Simulation summary

We ran r2SCAN+rVV10 on the reaction MoOCl4 → MoOCl3* + Cl* on amorphous TiO2 with 4.1 OH per nm² (1.46 nm² cell) (remark: one patch of a glass that a learned potential made) and found that its partial charge of the reacting Ti atom at the transition state from Bader analysis is 2.34 e, its partial charge of the reacting O atom at the transition state from Bader analysis is -1.18 e, its partial charge of the reacting Mo atom at the transition state from Bader analysis is 2.47 e and its partial charge of the reacting Cl atom at the transition state from Bader analysis is -0.65 e. When the reaction HCOOH → CHO2* + H* (by C-H scission, on the surface's metal atoms) on pristine (100) surface of TiN (surface cell area 1.16 nm²) is calculated with r2SCAN+rVV10, the partial charge of the reacting Ti atom at the transition state from Bader analysis is 1.88 e, the partial charge of the reacting C atom at the transition state from Bader analysis is 1.21 e and the partial charge of the reacting H atom at the transition state from Bader analysis is -0.33 e.